r2SCAN, static, by perturbation theory run on KSrBP2O8 (Cc, No. 9) finished: maximum static nonlinear optical coefficient d over all directions for parallel polarisations = 0.739 pm/V, zero-frequency second-order non-linear optical coefficient d of the powder = 0.44 pm/V